Calculated properties

The (110) surface of Mn4RuSiB2 (I4/mcm) was studied in r2SCAN, where its specific surface energy equals 2.3 J/m².
Within r2SCAN, the (11-20) surface of MnNi3Sn2 (P-3m1) is found to have a specific surface energy of 1.1 J/m².
Within r2SCAN, a (110)-oriented surface of bcc gold is found to have a specific surface energy of 0.9 J/m². When Au (Fm-3m) is measured, the mean surface energy is 1.39 J/m² (polycrystal).
A (0001)-oriented surface of AgGa15As15I (P3m1) was studied in r2SCAN, where its specific surface energy equals 0.6 J/m².
Within r2SCAN, a (001)-oriented surface of IrPt3Pb4 (P21/m) is found to have a specific surface energy of 0.7 J/m².
The (110) surface of K2Ba6Ge4Te5 (C2) was studied in r2SCAN+rVV10 (remark: perhaps lowered by a distortion), where its specific surface energy equals 0.5 J/m².
The (0001) surface of CsZr4N5 (P-6m2) was studied in r2SCAN+rVV10, where its specific surface energy equals 1.2 J/m².
Within r2SCAN, a (10-11)-oriented surface of W31N48 (P-31m) is found to have a specific surface energy of 2.1 J/m².
A (010)-oriented surface of Sr10As2Se7 (P-1) was studied in r2SCAN, where its specific surface energy equals 0.8 J/m².
Within r2SCAN, the (101) surface of AgInGeS4 (I-4) (remark: may be polar) is found to have a specific surface energy of 0.5 J/m².
The (01-15) surface of TiVO3 (R-3) was studied in r2SCAN, where its specific surface energy equals 1.5 J/m².
The (10-10) surface of Pd7Bi8 (P-3m1) was studied in r2SCAN+rVV10, where its specific surface energy equals 0.9 J/m².